Calculated properties

Sc5In (Cm)
functional: r²SCAN
DOS at the Fermi level: 0.74 per eV per atom

V2Pd9Ag (P4/mmm)
functional: r²SCAN
DOS at the Fermi level: 0.95 per eV per atom

LaTa2Ni9 (R-3m)
functional: r²SCAN
DOS at the Fermi level: 0.68 per eV per atom

ScVAu4 (P4/mmm)
functional: r²SCAN
DOS at the Fermi level: 0.23 per eV per atom

La2PtCu3Ga4 (P-4m2)
functional: r²SCAN
DOS at the Fermi level: 0.60 per eV per atom

TiTa3Se6 (P6_322)
functional: r²SCAN
DOS at the Fermi level: 0.15 per eV per atom

Ca2AgN (R3m)
functional: r²SCAN
DOS at the Fermi level: 0.089 per eV per atom

Ti2W2Rh (I4/mmm)
functional: r²SCAN
DOS at the Fermi level: 0.37 per eV per atom